Simulation summary

Compound	Symmetry	System	Method	Remark	Result	lab value
MgNi4S8	R-3m, No. 166	Sn_Ni (site 2 of 2), sublattice concentration 1/8	DFT (PBEsol)	-	M_tot per cell 0.897 μB; maximum spin magnetic moment on a single atom 0.458 μB	-
Co2Sb	P4/nmm, No. 129	(100) surface, 5.6 Å slab	DFT-LDA	doubtful: it includes the strain energy of another functional's geometry	surface energy 1.93 J/m²	-
LaYSc2O6	R3, No. 146	O_i×, 30-atom supercell	DFT (PBEsol)	-	max. displacement of host atoms 0.273 angstrom	-
CdInAlO4	Imma	Ga substituting for Cd, 1 in 4	DFT (PBEsol)	-	substitutional energy -0.29 eV	-
periclase (MgO)	-	(110) surface, 8.9 Å slab	PBE0@PBE	-	calculated band-gap energy 4.39 eV	bulk MgO (Fm-3m): band gap = 7.7 eV (approximate)
KRbCrF6	F-43m, No. 216	-	PBE+U	-	net magnetization 0.22 μ_B/atom	-
Sc2Ga2SiO8	C2/m, No. 12	Li_i×, 39-atom simulation cell, with respect to the elemental phases	DFT (PBEsol)	-	formation energy E_f -0.32 eV	-
InAl2P3	P3m1, No. 156	biaxial ε∥ = -2.4% in (0001) ∥ {111}_cubic	DFT (PBEsol)	-	cell length a 3.866 angstrom; unit cell dimension c 9.857 angstrom	-
LuGe2NbO8	I-4m2	-	SevenNet-l3i5 (machine-learned potential)	-	E_form -2.30 eV per atom	-
Ba2TiRuO6	Fm-3m, No. 225	Zr_Ti, sublattice concentration 1/4	DFT (PBEsol)	-	substitutional energy -0.60 eV	-
ordered Ga0.5AlIn0.5O3	R3, No. 146	-	SevenNet-l3i5 (machine-learned potential)	-	Voigt–Reuss–Hill shear modulus 91.90 GPa; Hill-averaged Young's modulus 238.5 GPa; c11 356.1 GPa; c12 162.0 GPa; c13 106.8 GPa; c33 315.2 GPa	-
ordered AlP0.5As0.5	P-4m2, No. 115	(100) surface, 13.9 Å slab	PBE+D3	-	ionization potential 5.43 eV	-
In6TeSSe4	Cm, No. 8	two-dimensional crystal, 1L	HSE06@PBE	-	conduction band minimum below the vacuum level 3.89 eV	-
Al2O3	Pbcn, No. 60	-	PBE+D3(BJ)	doubtful: it includes the strain energy of another functional's geometry	E_form -2.95 eV per atom	Al2O3 (corundum, R-3c): formation enthalpy = -1675.7 kJ/mol (single crystal, 298.15 K, combustion calorimetry)
ordered Hf0.5Zr0.5Cl4	P2, No. 3	-	DFT-LDA	doubtful: it includes the strain energy of another functional's geometry	formation energy referenced to the P2/c phases of HfCl4 and ZrCl4 -0.136 meV atom⁻¹	-
HfSi	-	thin (100)-oriented layer, around 14 angstroms thick, outermost hafnium swapped out for zirconium	DFT (PBEsol)	-	mean nearest-neighbor separation 2.550 angstrom; thickness d from the bottommost to the topmost atom 12.21 angstrom; nearest-neighbor distance between a substituted site and the rest of the film 2.606 angstrom	-
rutile IrO2	-	(001) surface, 4.7 Å slab	DFT (PBEsol)	-	mean nearest-neighbor separation 1.895 angstrom; geometric slab thickness excluding atomic radii 3.084 angstrom; separation of the closest pair of atoms 1.868 angstrom	-
MgCd3S2Se2	Cm	-	PET-MAD-S 1.6 (machine-learned potential)	-	Voigt–Reuss–Hill shear modulus 16.12 GPa; Hill-averaged Young's modulus 43.98 GPa	-
MnCrFe8B4Si2	I4/m, No. 87	-	TPSS	-	density of states N(E) averaged over approximately EF ± 0.4 eV 0.804 states/eV per atom; spin polarization near EF -15.32 %; maximum spin magnetic moment on a single atom 2.084 μB	-
tetrataenite (NiFe)	-	(101) surface, 10.1 Å slab	PET-OMat-S (machine-learned potential)	-	surface energy 2.15 J/m²	-
Hg2Mg3ZnSe6	P1, No. 1	-	DFT (PBEsol)	-	cell volume per atom 26.4 Å³/atom	-
tiemannite (HgSe)	-	(110) surface, 11.1 Å slab	DFT (PBE)	-	ionization potential 5.31 eV	HgSe (F-43m): ionisation energy = 5.8 eV (photoelectric threshold)
CaFCl	-	v_F× (site 1 of 3) in a sheet, 36-atom simulation cell, with respect to the elemental phases	DFT (PBE)	-	formation energy E_f 6.24 eV	-
PbCdTe2	R-3m, No. 166	(10-10) surface, 5.2 Å slab	DFT (PBE)	-	calculated minimum direct band gap 0.667 eV	-
AlP	I-4m2	Pb substituting for Al, under -0.8% of biaxial strain in the (001) plane, 6.25% Pb	DFT (PBE)	-	cell length a 3.866 angstrom; unit cell dimension c 5.642 angstrom; mean dopant–neighbour distance over the 4 closest atoms 2.682 angstrom; per-atom volume change ΔV/V0 1.764 %	-
tetragonal AgInS2	-	In_Ag×, 32-atom supercell	mBJ	-	M_tot per cell 0.000 μB; maximum spin magnetic moment on a single atom 0.000 μB	-
ordered W0.5Mo0.5S0.5Se1.5	P3m1, No. 156	Mo_i×, 24-atom simulation cell, with respect to the elemental phases	MACE-MPA-0 (machine-learned potential)	doubtful: it includes the strain energy of another functional's geometry	formation energy E_f 4.13 eV	-
BaNi2AsP	I4mm, No. 107	(100) surface, 5.9 Å slab	SevenNet-l3i5 (machine-learned potential)	-	surface energy 0.81 J/m²	-
ordered Sn0.5Ge0.25Si0.25O2	Cmm2, No. 35	v_Sn× (site 1 of 2), 24-atom supercell	DFT-LDA	-	mean outward NN displacement Δr around the defect 0.067 angstrom; max. displacement of host atoms 0.122 angstrom	-
CaIn2O4	I41/amd, No. 141	La_Ca, sublattice concentration 1/4	DFT (PBEsol)	doubtful	substitutional energy -0.18 eV	-
cinnabar-type HgTe	-	(10-10) surface, 13.0 Å slab	DFT (PBEsol)	-	mean nearest-neighbor separation 2.715 angstrom; geometric slab thickness excluding atomic radii 13.02 angstrom; separation of the closest pair of atoms 2.670 angstrom	-
ordered GaTe0.5Se0.5	P63mc, No. 186	-	PET-OMat-S+D3(BJ) (machine-learned potential)	-	c44 8.24 GPa	-